{"compound": "Ca3Ag7Zn2", "space_group": "R-3m", "method": "DFT (PBEsol)", "remark": "without LO-TO splitting", "highest-frequency Γ mode without LO–TO splitting [cm-1]": 224}
{"compound": "TaMo10", "space_group": "C2/m", "system": "(110) surface, 4.1 Å film", "method": "hybrid DFT (HSE06)", "E_vac − E_F [eV]": 4.01}
{"compound": "MgCu3Zn2", "system": "(10-10) thin film, thickness ≈ 11 Å, Ni substituted for the outermost Cu", "method": "vdW-DF2", "E_vac − E_F [eV]": 4.02}
{"compound": "AlGaTe5", "space_group": "Cmc2_1, no. 36", "method": "r2SCANh", "theoretical bandgap [eV]": 1.40}
{"compound": "MgV2Cl6", "space_group": "C2/m, no. 12", "system": "neutral Cl vacancy (Vac(Cl)) (next to 2 Mg and 1 V), supercell of 27 atoms", "method": "HSE06+D3(BJ)", "remark": "not the ground state", "theoretical largest spacing between adjacent energy levels near the Fermi level [eV]": 1.924, "theoretical gap between the highest occupied and lowest unoccupied levels [eV]": 1.924, "total magnetization of the cell [Bohr magnetons]": 19, "highest spin magnetic moment among all atomic sites [Bohr magnetons]": 2.831}
{"compound": "Cs4BeP2", "space_group": "R-3m", "method": "DFT (PBEsol)", "elastic stiffness c33 [GPa]": 36.04, "elastic stiffness c44 [GPa]": 5.28, "Poisson's ratio (Hill)": 0.297, "longitudinal wave velocity of the polycrystalline aggregate [km/s]": 2.623, "transverse acoustic velocity v_T in polycrystalline form [km/s]": 1.409, "Debye temperature from elastic constants [K]": 138.4}
{"compound": "CeCo2Ge2", "space_group": "I4/mmm", "system": "(100) surface, 4.0 Å film", "method": "DFT (PBEsol)", "surface energy σ [J/m2]": 1.37}
{"compound": "BeZn3S2Se2", "space_group": "R3m, no. 160", "method": "DFT (r2SCAN)", "m_e* [mₑ]": 0.19}
{"compound": "Ta6NbCo6", "space_group": "R-3m, no. 166", "system": "(10-11) facet, 8.4 Å slab", "method": "DFT (PBEsol)", "theoretical bandgap [eV]": 0.00}
{"compound": "InAlTe3", "space_group": "P2_1/c, no. 14", "system": "(010) facet, 16.2 Å slab", "method": "DFT (r2SCAN)", "remark": "doubtful: the cells may differ in a second way, such as a distortion that only some of them made, so their differences needn't come from the stated change", "EA [eV]": 4.55}
{"compound": "CuBiMo2O8", "space_group": "P1, no. 1", "system": "neutral native Bi interstitial (Bi(i)), supercell of 36 atoms", "method": "DFT (r2SCAN)", "remark": "doubtful", "highest spin magnetic moment among all atomic sites [Bohr magnetons]": 0.484}
{"compound": "K2PbSeTe", "space_group": "P21/m", "system": "(010) surface, 6.8 Å film", "method": "PBEsol+D3", "ionization energy [eV]": 3.84}
{"compound": "In2Ga2AlAs5", "space_group": "I-4m2", "system": "Pb substituting for In, 1 in 6", "method": "r2SCAN+rVV10", "ΔE_sub [eV]": 1.63}
{"compound": "In3SbS6", "space_group": "P2_1/m, no. 11", "system": "(010) facet, 3.8 Å slab", "method": "DFT (r2SCAN)", "theoretical min. direct gap [eV]": 2.242}
{"compound": "Ti2IrSi2", "space_group": "P4/mbm, no. 127", "system": "Au dopant on an Ir site (Au(Ir)), substitution level 1/8", "method": "hybrid DFT (HSE06)", "electronic DOS in a window of about ±0.4 eV centered on the Fermi energy [states/eV per atom]": 0.276}
{"compound": "Ca2CdSbBi", "space_group": "Cmc2_1, no. 36", "system": "(100) facet, 4.7 Å slab", "method": "PET-OMat-S (machine-learned potential)", "surface energy σ [J/m2]": 0.59}